DFT results

formula  system  method  remark  trap energy E_T − E_V for the +2/0 transition, with respect to the a-Al₂O₃ valence band [eV]  E_C − E_t (+2/0, a-Al₂O₃) [eV]  trap energy E_T − E_V for the +2/0 transition, with respect to the a-SiO₂ valence band [eV]  E_C − E_t (+2/0, a-SiO₂) [eV]
O-vacancy defect near the interface of an amorphous Al₂O₃ film on amorphous SiO₂  3.0 Å into the amorphous SiO2 from interface 2, at a site bonded to 2 Si  HSE06  one site in one model; not converged with the cell's size; this method missed its lab check  2.27  3.17  2.76  4.72